DFT results

Task: estimate the PBE0-D3(BJ) on r2SCAN+rVV10 geometries result for the reaction Si-OH + NH3 → Si-NH2 + H2O of one molecule with one Si-OH bond in OH-containing amorphous SiO2 (OH/Si molar ratio 1/6, cell composition Si36O75H6) (scission of one typical 1.61 Å bond, first shell of attacked Si: 4 O, of departing O: 1 H + 1 Si, O-centered angle involving this bond 123°) (remark: not checked against measurements; the glass is a bond-switching model).
Answer: ΔE(free molecule + empty glass → pre-reaction complex) -0.51 eV